{"formula": "tetragonal TlInSe2(100) on a cubic GaAs(111)A substrate, fit 2", "xc": "r2SCAN+rVV10", "shortest distance across [Å]": 2.48, "interface dipole [eV]": 0.159}
{"formula": "cubic Cs2TeCl6(111) on a cubic Si(111) substrate", "xc": "r2SCAN+rVV10", "shortest distance across [Å]": 2.13}
{"formula": "P6222 CrSi2(10-10) on I-42d CuInS2(110)", "xc": "r2SCAN+rVV10", "shortest distance across [Å]": 2.14}
{"formula": "orthorhombic IrSi(101) on an orthorhombic BiF3(010) substrate", "xc": "r2SCAN+rVV10", "shortest distance across [Å]": 1.65, "interface dipole [eV]": -0.0249}
{"formula": "tetragonal RuO2(100) on a tetragonal ZnGeP2(110) substrate", "xc": "r2SCAN+rVV10", "shortest distance across [Å]": 1.60, "interface dipole [eV]": 1.01}
{"formula": "Im-3m W(110) on I4mm Pb2ZrTiO6(110) [perovskite (100)]", "xc": "r2SCAN+rVV10", "shortest distance across [Å]": 2.00, "interface dipole [eV]": 1.64}
{"formula": "P-6m2 WN(10-10) on P42/mnm ZnF2(110)", "xc": "r2SCAN+rVV10", "shortest distance across [Å]": 2.07, "interface dipole [eV]": -0.586}
{"formula": "cubic V(100) on an orthorhombic LaAsTe(101) substrate", "xc": "r2SCAN+rVV10", "shortest distance across [Å]": 2.46, "interface dipole [eV]": -0.210}